Simulation summary

Calculations on GaAlAsSb (space group P3m1, No. 156) (+1% biaxial strain in the (0001) plane) with optB88-vdW (remark: doubtful: the gap is so narrow that the bands may be crossed or inverted) yield a calculated min. direct gap of 0.080 eV.
With MACE-MPA-0 (machine-learned potential), we obtain for Ge2SeTe (space group R-3m, No. 166) a volume per atom of 24.7 Å3/atom.